Simulation summary

1. TaBr on Si-precovered (15.7 nm⁻²), Si-terminated TaSi2(10-12), surface cell area 1.53 nm²: rev-vdW-DF2 (remark: the layer has a lower arrangement that the search missed; the layer is metastable) net Bader charge on the adsorbate 0.53 e, work function change on adsorption 0.12 eV, highest harmonic wavenumber of the adsorbate 217 cm-1
2. Co(CO)2_ad on the CoAl(110) facet terminated by both Al and Co and already bearing Al(CH3) at a surface density of 6.6 nm⁻², surface cell area 0.91 nm²: rev-vdW-DF2 (remark: the layer rearranges into a higher form than its reference, and a lower one may exist; an adsorbed state may be short-lived) net Bader charge on the adsorbate -1.67 e, work function change on adsorption 0.55 eV, highest harmonic wavenumber of the adsorbate 1935 cm-1
3. MoCl4 adsorbed on the Si-terminated Mo3Si(110) surface pre-covered by 5.9 I nm⁻², surface cell area 1.35 nm²: rev-vdW-DF2 net Bader charge on the adsorbate -0.13 e, work function change on adsorption 0.65 eV, highest harmonic wavenumber of the adsorbate 409 cm-1
4. Hf(cyclo[CCHCHCHCH])(N(CH3)2)3 adsorbed on Si-terminated HfSi(210) (axes b < c < a): rev-vdW-DF2 (remark: an adsorbate's ring lies on the surface, and has nearly left its metal) net Bader charge on the adsorbate -1.12 e, work function change on adsorption (one adsorbate per 2.14 nm²) -0.73 eV, highest harmonic wavenumber of the adsorbate 3144 cm-1
5. Rh(100) with adsorbed CH3C(O)CHC(CH2)O: rev-vdW-DF2 net Bader charge on the adsorbate -0.91 e, work function change on adsorption (one adsorbate per 1.16 nm²) -0.63 eV, highest harmonic wavenumber of the adsorbate 3092 cm-1
6. CHOH adsorbed on CH3C-precovered Ir(111) with 5.8 CH3C per nm², surface cell area 1.03 nm²: rev-vdW-DF2 net Bader charge on the adsorbate -0.16 e, work function change on adsorption 0.09 eV, highest harmonic wavenumber of the adsorbate 3207 cm-1
7. NH3* on hfac-precovered Ru(0001) (1.3 hfac/nm²), 1.59 nm² cell, hfac: hexafluoroacetylacetonate: rev-vdW-DF2 net Bader charge on the adsorbate 0.20 e, work function change on adsorption -0.28 eV, highest harmonic wavenumber of the adsorbate 3432 cm-1
8. AlI3 on the Al-terminated (110) surface of γ-TiAl bearing 7.3 Br atoms per nm², surface cell area 1.37 nm²: rev-vdW-DF2 (remark: the surface itself rearranges; an adsorbed state may be short-lived; it may split as it lands; the layer has a lower arrangement that the search missed; may include a further rebuilding of the surface) net Bader charge on the adsorbate 0.07 e, work function change on adsorption 0.13 eV, highest harmonic wavenumber of the adsorbate 386 cm-1
9. atomic Cl adsorbate on Si-terminated tetragonal WSi2(112) with a preadsorbed N(CH3)2 density of 4.0 per nm², surface cell area 1.24 nm²: rev-vdW-DF2 net Bader charge on the adsorbate -0.74 e, work function change on adsorption 0.22 eV, highest harmonic wavenumber of the adsorbate 273 cm-1
10. Si2Cl6 on a fluorinated rutile SnO2(110) slab with 4.7 terminal and 4.7 bridging F per square nanometre, non-dissociative adsorption, θ = 0.78 nm⁻²: r2SCAN+rVV10 (remark: at best metastable, as a reacted form is lower in r2SCAN+rVV10) net Bader charge on the adsorbate 0.08 e, vacuum level shift on adsorption -0.11 eV
11. AlH3(N(CH3)3) adsorbed on Al-terminated θ-CuAl2(001) precovered with 3.3 (Cp) per nm², surface cell area 1.83 nm²: rev-vdW-DF2 (remark: the surface itself rearranges; an adsorbed state may be short-lived; the search may have missed a lower arrangement of the layer) net Bader charge on the adsorbate -0.62 e, work function change on adsorption -0.18 eV, highest harmonic wavenumber of the adsorbate 3085 cm-1
12. ZrCl4 adsorbed on α-quartz SiO2(10-10) with 7.6 vicinal silanols per nm², non-dissociative adsorption, θ = 0.76 nm⁻²: r2SCAN+rVV10 net Bader charge on the adsorbate 0.00 e, vacuum level shift on adsorption 0.53 eV
13. BCl3 adsorbed on a free monolayer of MoSe2, coverage 0.66 per nm², intact: r2SCAN+rVV10 net Bader charge on the adsorbate -0.02 e, vacuum level shift on adsorption -0.01 eV
14. Rh(CH2CHCH2)(CO)2 adsorbed on Al/Rh-terminated RhAl(110) precovered with 5.9 CH3 per nm², 1.01 nm² cell: rev-vdW-DF2 net Bader charge on the adsorbate -0.73 e, work function change on adsorption -0.28 eV, highest harmonic wavenumber of the adsorbate 3141 cm-1
15. SiHN(CH2CH(CH3)(O))(CH3)2 adsorbed on Ni(111): rev-vdW-DF2 net Bader charge on the adsorbate 0.16 e, work function change on adsorption (one adsorbate per 0.85 nm²) -2.33 eV, highest harmonic wavenumber of the adsorbate 3055 cm-1
16. Co(CO)2(NO) adsorbed on Co/Si-terminated CoSi2(110): rev-vdW-DF2 net Bader charge on the adsorbate -1.70 e, work function change on adsorption (one adsorbate per 1.21 nm²) 0.52 eV
17. atomic H adsorbed on Si-terminated PtSi(011) (axes b < a < c) precovered with 3.8 CH2CHCH2 per nm², 1.58 nm² cell: rev-vdW-DF2 net Bader charge on the adsorbate -0.63 e, work function change on adsorption 0.16 eV, highest harmonic wavenumber of the adsorbate 2041 cm-1
18. CHOH on Mo(110) with 5.3 preadsorbed I atoms per nm², surface cell area 1.12 nm²: rev-vdW-DF2 net Bader charge on the adsorbate -0.75 e, work function change on adsorption -0.08 eV, highest harmonic wavenumber of the adsorbate 3445 cm-1
19. Pt(MeCp)Me3 adsorbed on Si(100)-(2×1), with one NH2 and one H on each dimer, and every NH2 on the same side of the row, non-dissociative adsorption, θ = 0.85 nm⁻²: r2SCAN+rVV10 net Bader charge on the adsorbate -0.01 e, vacuum level shift on adsorption -0.09 eV
20. CH3COOH* on bare TiC(100), non-dissociative adsorption, θ = 0.82 nm⁻²: r2SCAN+rVV10 net Bader charge on the adsorbate -0.09 e, work function change on adsorption -0.58 eV
21. Ni(dmap)2 adsorbed on Ni/Si-terminated NiSi(111) precovered with 10.4 O per nm², 1.54 nm² cell, dmap: 1-dimethylamino-2-propoxide: rev-vdW-DF2 (remark: the surface itself rearranges; the layer rearranges into a lower form than its reference; an adsorbed state may be short-lived; the layer has a lower arrangement that the search missed; may include a further rebuilding of the surface) net Bader charge on the adsorbate -0.64 e, work function change on adsorption -2.03 eV, highest harmonic wavenumber of the adsorbate 3098 cm-1
22. SiH4* on CO-precovered Si-terminated t-MoSi2(112) (9.7 CO per nm²), surface cell area 1.24 nm²: rev-vdW-DF2 (remark: the surface itself rearranges; an adsorbed state may be short-lived; the layer has a lower arrangement that the search missed; may include a further rebuilding of the surface) net Bader charge on the adsorbate 0.05 e, work function change on adsorption -0.18 eV, highest harmonic wavenumber of the adsorbate 2213 cm-1
23. AlH3(N(CH3)3) adsorbed on Al/Sc-terminated Al3Sc(111) precovered with 3.4 N(CH3)2 per nm², 1.16 nm² cell: rev-vdW-DF2 (remark: the layer rearranges into a higher form than its reference, and a lower one may exist; an adsorbed state may be short-lived) net Bader charge on the adsorbate -0.41 e, work function change on adsorption -0.55 eV, highest harmonic wavenumber of the adsorbate 3050 cm-1
24. atom of chlorine bound to the silicon-terminated (10-12) face of NbSi2 already covered with 13.7 fluorine atoms per square nanometer, surface cell area 1.53 nm²: rev-vdW-DF2 (remark: the surface itself rearranges; may include a further rebuilding of the surface) net Bader charge on the adsorbate -0.68 e, work function change on adsorption -0.11 eV, highest harmonic wavenumber of the adsorbate 283 cm-1
25. EtSH adsorbed on GaN(10-10), with one NH2 on each top Ga and one H on each top N, non-dissociative adsorption, θ = 1.01 nm⁻²: r2SCAN+rVV10 net Bader charge on the adsorbate -0.04 e, vacuum level shift on adsorption 0.24 eV
26. AlH3(N(CH3)3) adsorbed on Al-terminated Al3Ta(110) precovered with 7.2 Cl per nm², surface cell area 1.4 nm²: rev-vdW-DF2 (remark: the surface itself rearranges; an adsorbed state may be short-lived; the layer has a lower arrangement that the search missed; may include a further rebuilding of the surface) net Bader charge on the adsorbate 0.05 e, work function change on adsorption -1.18 eV, highest harmonic wavenumber of the adsorbate 3078 cm-1
27. CH4 over Pt(111) partly covered by a (2×2) O adlayer of one-quarter monolayer in fcc threefold hollows, non-dissociative adsorption, θ = 0.94 nm⁻²: r2SCAN+rVV10 net Bader charge on the adsorbate 0.02 e, work function change on adsorption -0.18 eV
28. EtSH adsorbed on Ge(110), with one H on each top Ge atom, non-dissociative adsorption, θ = 0.74 nm⁻²: r2SCAN+rVV10 net Bader charge on the adsorbate -0.01 e, vacuum level shift on adsorption 0.05 eV
29. SiHMe3 adsorbed on fluorinated bixbyite In2O3(111), with 3.4 bridging F per nm², non-dissociative adsorption, θ = 0.56 nm⁻²: r2SCAN+rVV10 (remark: at best metastable, as a reacted form is lower in r2SCAN+rVV10) net Bader charge on the adsorbate 0.10 e, vacuum level shift on adsorption -0.54 eV
30. Co(tmeda)Cl2 adsorbed on Co/Si-terminated CoSi(100) precovered with 3.8 I per nm², 1.56 nm² cell, tmeda: tetramethylethylenediamine: rev-vdW-DF2 (remark: the search may have missed a lower arrangement of the layer) net Bader charge on the adsorbate -0.10 e, work function change on adsorption -0.93 eV, highest harmonic wavenumber of the adsorbate 3064 cm-1
31. H2 adsorbed on the Al-terminated RuAl(100) surface pre-covered by 5.6 Cl nm⁻², surface cell area 1.07 nm²: rev-vdW-DF2 (remark: the search may have missed a lower arrangement of the layer) net Bader charge on the adsorbate -0.04 e, work function change on adsorption 0.03 eV, highest harmonic wavenumber of the adsorbate 3927 cm-1
32. SiHCl3 adsorbed on Si-terminated MnP-type RhSi(011) (axes b < a < c) precovered with 3.8 CH2CHCH2 per nm², surface cell area 1.58 nm²: rev-vdW-DF2 (remark: the layer has a lower arrangement that the search missed) net Bader charge on the adsorbate -0.01 e, work function change on adsorption 0.20 eV, highest harmonic wavenumber of the adsorbate 2201 cm-1